Simulation summary

formula & space group & case & theory & remark & result \\
\hline
cleavage of the Ge–O bond by H$_3$PO$_4$ in water for the Ge(OH)F$_2$-OGe(OH)$_3$ cluster model of GeO$_2$ & - & 3 extra explicit H2O, [etchant] = 1 M, associative pathway & ωB97M-V/C-PCM//B3LYP-D4 & this method missed its lab check & free energy of the pre-reaction complex with respect to the isolated reactants at 25 °C 10.5 kJ mol⁻¹; G(TS1) − G(separated reactants) for Ge–O formation at 25 °C 7.9 kJ mol⁻¹; Gibbs free energy of the first intermediate (adduct) relative to the separated reactants at 25 °C -13.2 kJ mol⁻¹; free energy of the second transition state (formation of the Ge–O bond) relative to the isolated reactants at 25 °C -5.1 kJ mol⁻¹; ΔG of the second intermediate vs. separated reactants (adduct, 25 °C) -10.4 kJ mol⁻¹; free energy of the H-transfer transition state TS3 relative to the isolated reactants at 25 °C 4.5 kJ mol⁻¹ \\
Hf$_9$Ni$_{11}$ & I4/m & at the r2SCAN equilibrium geometry & HSE06 + Boltzmann transport with a constant relaxation time & the same calculation in r2SCAN missed its lab check on Hall coefficients for a constant mean free path & ordinary low-field Hall coefficient R$_H$ for B ∥ a at 295 K (negative for electrons) 3.14 ×10⁻¹⁰ m³/C; low-field ordinary R$_H$ (295 K, H ∥ c) 11.9 ×10⁻¹⁰ m³/C; direction-averaged ordinary low-field Hall coefficient R$_H$ at 295 K (negative for electrons) 6.06 ×10⁻¹⁰ m³/C \\
transition state in the aqueous cleavage of the In-O bond of [In(OH)3-OSi(OH)3]⁻ (a cluster model of a silicate of In) by water & - & 3 further explicit waters, in pure water, hydrolysis; at this point: In-O breaks & ωB97M-V/SMD//B3LYP-D4 & - & In-O WBO (bond to leaving group) 0.06; q$_{IAO}$(central In) 1.58 e; IAO charge on the leaving O -0.93 e \\
wurtzite ZnO & P63mc & Ga on Zn's site next to a vacancy of Zn, charge 0, spin 1/2, about C1 symmetry, nucleus: Zn with 4 O at 1.97 to 1.98 Å, 3.55 Å from the atom with the most spin & r2SCAN on HSE06 geometries & the isotropic part lacks core polarization & isotropic hyperfine coupling constant of ⁶⁷Zn -3.35 MHz; ⁶⁷Zn dipolar hyperfine coupling T (A∥ = a$_{iso}$ + 2T) -0.36 MHz \\
an adlayer of atomic N on Co(0001) & - & 0.85 nm² cell & r2SCAN+rVV10//rev-vdW-DF2 & not checked against measurements; its magnetic state may differ from rev-vdW-DF2's & average formation energy per adsorbate at a coverage of 15.3 nm⁻², relative to gas-phase N$_2$ 0.54 eV; average formation energy per adsorbate at a coverage of 16.5 nm⁻², relative to gas-phase N$_2$ 0.66 eV \\
amorphous SiO$_2$ with 4.1 OH/nm² & - & reaction tBuCOOH → O2CtBu* + H* (by O-H scission, opening one of the surface's Si-O bonds; tBuCOOH = pivalic acid), 1.45 nm² supercell, gas pressure 10 Pa & transition-state theory on ωB97M-V//r2SCAN+rVV10 & r2SCAN+rVV10 missed its lab check on sticking probabilities; one patch of a glass that a learned potential made; the slab has a lower form; with estimated vibrations & log10 of the rate constant from the adsorbed state in s⁻¹ at 250 °C 1.1 \\
diamond-cubic germanium & - & Ge$_{\mathrm{i}}$ defect, at the measured lattice, charge +1, spin 1/2, about Cs symmetry, nucleus: Ge with 4 Ge at 2.43 to 2.50 Å, 3.63 Å from the atom with the most spin & HSE06 & this charge is never the stable one & Voronoi spin population of the atom 0.066 electrons; s-projected spin magnetization within the atom's PAW sphere 0.007 electrons; N$_p$↑ − N$_p$↓ in the atom's PAW sphere 0.033 electrons; d-orbital spin population in the atom's PAW sphere 0.002 electrons \\
neutral Xe atom interacting with a neutral Au atom in vacuum & - & lowest potential curve found, separated-atom asymptote set to zero & scalar-relativistic LDA & not checked against measurements & interaction potential at an internuclear distance of 0.9 Å 556.7 eV; interaction potential at an internuclear distance of 1 Å 351.4 eV; interaction potential at an internuclear distance of 1.1 Å 223.3 eV; interaction potential at an internuclear distance of 1.2 Å 143.0 eV; interaction potential at an internuclear distance of 1.3 Å 92.37 eV; interaction potential at an internuclear distance of 1.4 Å 60.02 eV \\
amorphous HfO$_2$ with 6.7 OH/nm² & - & reaction OH* + benzotriazole → C6H4N3* + H2O, 1.19 nm² supercell, gas pressure 10 Pa & transition-state theory on rev-vdW-DF2//r2SCAN+rVV10 & this method missed its lab check on sticking probabilities; a lower path may exist; one patch of a glass that a learned potential made; other bonds change too & activation energy of the reaction from the adsorbed state, from the local Arrhenius slope at 250 °C 0.29 eV; log10 of the rate constant from the adsorbed state in s⁻¹ at 250 °C 10.5; log10 of the one-way (forward) rate per site in s⁻¹ at 250 °C, with no reverse reaction 4.3 \\
adsorbate-free Mo (110) facet & - & Ti atom (bonded to 4 N, and to Mo of the surface) of intact adsorbed Ti(NMe2)4, 0.89 nm⁻² coverage & PBEsol ΔSCF on r2SCAN+rVV10 geometries & not checked against measurements; less sure for a transition metal in a compound & core-level Ti 2p3/2 binding-energy shift (relative to Ti bonded to 4 N in gaseous Ti(NMe2)4, after adding the adsorbate-free surface's work function) -0.83 eV \\
p(2×2)-O/Ir(111) (0.25 ML, fcc hollow) & - & F atom (bonded to Ir of the surface; F-surface Ir 1.94 Å) of reacted NF3 (split into NO (with O from the slab, with no bond to the surface) and 3 × F (on Ir)), 0.98 nm⁻² coverage & r2SCAN+rVV10 & other products may be lower & height along the surface normal, measured from the adsorbate-free slab's topmost heavy atom 0.7 angstrom \\
N site occupied by O in a stack of amorphous ZrO$_2$ between two TiN(001) contacts & - & 4.2 angstrom beneath interface no. 1 within the electrode, bonding partners 6 Ti, 8.6×10¹³ per square centimetre & PBEsol & one site in one model; the oxide holds a little charge at the Fermi level; only its sign was checked against measurements & shift in electron barrier height (positive if the EWF increases) -0.01 eV \\
alpha-Al2O3 & R-3c & C on Al's site, charge +3, spin 1, about C1 symmetry, nucleus: Al with 6 O at 1.83 to 1.99 Å, 1.88 Å from the atom with the most spin & r2SCAN on HSE06 geometries & - & aluminum-27 nuclear quadrupole coupling eQV_zz/h -2.00 MHz; Voronoi spin population of the atom -0.008 electrons \\
reaction Mo(CH3C(CH2)(CH3)N)((CH3)3CN)* → Mo((CH3)3CN)* + CH3C(CH2)(CH3)N* on Si-terminated tetragonal MoSi2(112) & - & - & RPBE//rev-vdW-DF2 & this method puts whole depositions too far uphill; the surface itself rearranges & reaction energy with each species adsorbed separately 0.12 eV \\
gas-phase reaction Ti(tBu)(OMe)3 → TiH(OMe)3 + Me2C=CH2 & - & - & r2SCAN-D4//PBE0-D3(BJ) & not checked against measurements & heat of reaction at 298 K (ΔH, negative if exothermic) 111.8 kJ mol⁻¹ \\
Σ27 (115)[1-10] symmetric tilt grain boundary in fluorite CoSi2 & - & - & LAK + Landauer transport & the same calculation in r2SCAN missed its lab check on pure metals' clean boundaries & resistance-area product 1.35 fΩ m²; average probability of electron reflection 51.5 %; area-normalized Landauer conductance 0.3819 ×10¹⁵ S/m² \\
flake-C13 adsorbed on Ru(0001) & - & flake-C13: three fused rings of six bare carbon atoms, around one that they share & RPBE//rev-vdW-DF2 & the same calculation in rev-vdW-DF2 missed its lab check & formation energy relative to CH$_4$(g) and H$_2$(g) 24.24 eV \\
copper & Fm$\bar{3}$m & Zn$_{\mathrm{Cu}}$ defect & PBEsol + defect scattering theory & - & residual resistivity increase per at.% of defects, dilute limit 0.256 μΩ cm per at.% \\
the reaction Rh(EtCp)* + O* → Rh* + cyclo[C(CH2CH3)(O)CHCHCHCH]* on Rh(211) & - & - & optB88-vdW//rev-vdW-DF2 & the same calculation in rev-vdW-DF2 missed its lab check; the saddle is only one stage's, and another may be higher; DFT didn't follow the whole path & activation energy relative to the separately adsorbed reactants 2.14 eV \\
ZnF$_2$(110) with one added ZnF$_2$ unit & - & added Zn atom (originally bonded to 5 F) carrying 1 Cl (the surface has 1 F fewer), 1.65 nm² slab cell & r2SCAN+rVV10 & - & Zn Bader charge 1.41 e; Zn atom outward displacement 0.06 angstrom; length of the shortest bond between Zn and a surface atom 1.92 angstrom; no. of Zn-surface bonds left 4 \\
gas-phase reaction HfCl3(OSiMe3) → HfCl3 + OSiMe3 & - & - & PBE0-D3(BJ) & not checked against measurements & BDE_298 572.1 kJ mol⁻¹; entropy of reaction at 298 K and 1 bar 179 J/(mol K) \\
reaction cyclo[CCCHCHCH]* → CCHCHCHC* on Al-terminated γ-TiAl(110) & - & - & rev-vdW-DF2 & this method missed its lab check & activation energy from the adsorbed reactant 0.24 eV \\
amorphous In-Zn oxide (In:Zn = 1:3) & - & Zn atom (bonded to 4 O; 3.31 Å from the defect) at an O vacancy holding one H (charge -1; as H on metal; the missing O was bonded to 3 In and 1 Zn; nearest metals In at 1.7 Å, Zn at 2.0 Å, Zn at 2.2 Å, Zn at 2.7 Å and Zn at 3.0 Å) & r2SCAN & such values missed their lab check; a learned potential made the glass; it may ionize in a larger cell; metals trap two of the electrons, and in HSE06 such forms are almost never as stable as charge +1 & electric quadrupole interaction constant C_Q(⁶⁷Zn) 15.9 MHz; asymmetry η$_Q$ of the quadrupole coupling tensor 0.77 \\
tungsten silicide & I4/mmm & randomly placed interstitial N atoms, c = 3.2/100 per lattice site & PBEsol & - & minimum N–N nearest-neighbor distance 2.61 angstrom; shortest N–W distance 1.99 angstrom; shortest N–Si distance 1.75 angstrom; minimum W–W nearest-neighbor distance 2.89 angstrom; shortest W–Si distance 2.42 angstrom; minimum Si–Si nearest-neighbor distance 2.46 angstrom \\